Simulation summary

Q: What does LAK ΔSCF on r2SCAN geometries give for a Ga atom (neighbours O at 1.91, 1.92, 2.01 and 2.03 Å; H at 1.61 Å; nearest metal Ga at 2.93 Å; 1.61 Å from the defect) at an O vacancy holding two H (charge +2; as one H on metal and a hydroxyl; the missing O was bonded to 3 Ga; nearest metals Ga at 1.6 Å, Ga at 2.1 Å, Ga at 2.7 Å, Ga at 2.9 Å and In at 3.4 Å) in amorphous InGaZnO<sub>4</sub> generated with a cooling rate of 3 K/ps (remark: not checked against measurements; a learned potential made the glass; includes a lasting rearrangement of the glass; without the cell's charged background, about 0.2 eV higher per unit of positive charge)?
A: The core-level Ga 2p binding-energy shift (relative to its element's mean in the defect-free film) is 0.12 eV.

Task: estimate the HSE06+rVV10 on r2SCAN+rVV10 geometries result for one Cr atom on free-standing monolayer 1H-MoSe2 with one Se vacancy in the upper face (remark: not checked against measurements; assumes that the spin changes freely).
Answer: barrier to pass through the sheet from where it lands (from above) 3.54 eV and barrier to pass through the sheet from where it lands (from below) 2.19 eV

Q: What does r2SCAN-D4//ωB97X-D3(BJ) give for the gas-phase dissociative ionization e⁻ + LaH(NHMe)2 → La(NHMe)2 + H⁺ + 2 e⁻ (remark: not checked against measurements)?
A: The thermochemical threshold energy at 0 K is 16.43 eV.

Task: estimate the DFT (r2SCAN) result for a nickel vacancy in orthorhombic Ni<sub>2</sub>Si (space group Pnma, no. 62) (remark: this method missed its lab check on diffusion in compounds).
Answer: migration barrier (along a) 1.38 eV, activation energy of diffusion, formation plus migration (along a, stoichiometric crystal at 300 °C) 2.25 eV, migration barrier (along b) 0.98 eV, activation energy of diffusion, formation plus migration (along b, stoichiometric crystal at 300 °C) 1.85 eV, migration barrier (along c) 1.13 eV and activation energy of diffusion, formation plus migration (along c, stoichiometric crystal at 300 °C) 2.00 eV

Q: What does rev-vdW-DF2 give for the reaction Al(N(CH3)2)(MeCp)* → Al(MeCp)* + N(CH3)2* on Al/Sc-terminated Al3Sc(111)?
A: The Al-N distance in the transition state (breaking bond) is 3.10 Å, the magnitude of the transition state's imaginary frequency (rigid slab) is 79 cm-1, the net Bader charge on the adsorbate in the transition state is -0.58 e and the zero-point correction to the forward barrier is -0.04 eV.

Task: estimate the PBE0-D3(BJ) result for the gas-phase reaction MoCl4(PMe3)2 → MoCl4(PMe3) + PMe3.
Answer: Mo-P distance to the leaving ligand in the reactant 2.543 Å, total Wiberg-Mayer bond order to the leaving ligand 0.48, relaxed force constant of the bond that breaks 119 N/m, Bader charge on the leaving ligand in the reactant 0.27 e and electronic dissociation energy to unrelaxed fragments 200 kJ/mol

Q: What does ωB97M(2)//PBE0-D3(BJ) give for the gas-phase reaction MoCp2H2 → MoCp2 + H2 (remark: not checked against measurements)?
A: The reaction enthalpy at 298 K is 134.4 kJ/mol.

Task: estimate the HSE06 on r2SCAN geometries result for an O atom (bonded to 3 In and 1 Zn at 1.88 to 2.48 Å) in amorphous In-Ga-Zn oxide (In:Ga:Zn = 1:1:2) (defect-free, quenched sample 2) (remark: such values missed their lab check; a learned potential made the glass).
Answer: quadrupole coupling C_Q of ¹⁷O 4.08 MHz

Task: estimate the r2SCAN-D4//ωB97X-D3(BJ) result for gaseous W(O)H⁺ (triplet, cation of: hydridooxotungsten) (remark: the singlet is spin-contaminated, so the true gap is probably about twice this).
Answer: electronic energy of the singlet relative to the triplet 0.26 eV

Q: What does transition-state theory on HSE06-D3(BJ)//r2SCAN+rVV10 give for the reaction Ru(tmm)(CO)3 → Ru(tmm)(CO)2* + CO (Ru(tmm)(CO)3 = tricarbonyl(trimethylenemethane)ruthenium) at a full inhibitor layer of butanal (bound by butanal → C4H8O*; 0.9 per nm²) on NH<sub>2</sub>/NH-terminated amorphous Si<sub>3</sub>N<sub>4</sub> (4.3 NH<sub>2</sub>/nm², 4.3 NH/nm²) (at a gas pressure of 10 Pa, in a 1.16 nm² simulation cell) (remark: not checked against measurements; an unconfirmed saddle; its edge-sharing tetrahedra may be unusually reactive; one patch of a glass that a learned potential made; the slab has a lower form; with estimated vibrations)?
A: The log10 of the net rate per site in s⁻¹, ignoring competing reactions (150 °C) is -11.8, the log10 of the net rate per site in s⁻¹, ignoring competing reactions (250 °C) is -9.6 and the log10 of the net rate per site in s⁻¹, ignoring competing reactions (350 °C) is -8.1.

Task: estimate the PBE0-D3(BJ)//ωB97X-D3(BJ) result for the gas-phase electron-impact dissociative ionization e + BCl<sub>3</sub> → BCl<sub>2</sub>⁺ + Cl + 2e (remark: not checked against measurements).
Answer: thermochemical threshold energy at 0 K 12.46 eV

Q: What does PBE0-D3(BJ)//ωB97X-D3(BJ) give for the BCl(O<sub>2</sub>CH)⁻ + Cl dissociation channel of electron attachment to an isolated BCl<sub>2</sub>(O<sub>2</sub>CH) molecule (remark: not checked against measurements)?
A: The thermochemical threshold energy at 0 K is 3.23 eV.

Task: estimate the DFT (r2SCAN) result for an O atom (bonded to 2 Ga and 1 Zn; 2.69 Å from the defect) at interstitial H (charge -1; as H on metal; nearest metals In at 1.8 Å, Ga at 2.3 Å, Ga at 2.7 Å, Zn at 2.8 Å and Zn at 3.0 Å) in amorphous multicomponent oxide with In, Ga and Zn cations in a mole ratio of 4:2:3 (remark: not checked against measurements; a learned potential made the glass; usually not the lowest form at this charge; without the cell's charged background, about 0.2 eV higher per unit of positive charge; with the core hole its sign may differ).
Answer: initial-state O 1s binding-energy shift (relative to its element's mean in the defect-free film) 0.31 eV and initial-state O 1s binding-energy shift (relative to the same atom without the defect) -0.10 eV

Q: What does rev-vdW-DF2 give for SiHMe3 adsorbed on bare TiN(100) (associative (non-dissociative) adsorption at 0.86 nm⁻²)?
A: The shortest bond from adsorbate H to surface Ti is 2.08 Å.

Q: What does r2SCAN + a Boltzmann size-effect model give for 4H-Ag (space group P63/mmc) ((11-20) top surface, current along [1-100], single crystal with fully diffuse surfaces)?
A: The thin-film resistivity at 295 K (5 nm thick) is 12.1 μΩ cm, the thin-film resistivity at 295 K (10 nm thick) is 7.28 μΩ cm and the thin-film resistivity at 295 K (20 nm thick) is 4.63 μΩ cm.

Task: estimate the hybrid DFT (HSE06) result for Pt-site Os in free-standing 1T-PtSe<sub>2</sub> single layer (remark: such sites, shapes and spins missed their lab check).
Answer: net spin moment (charge +1) 3 μB, distance from the Os atom to its nearest neighbour, Se (charge +1) 2.47 Å, Bader charge of the Os atom (charge +1) 0.77 e, net spin moment (charge 0) 2 μB, distance from the Os atom to its nearest neighbour, Se (charge 0) 2.49 Å and Bader charge of the Os atom (charge 0) 0.72 e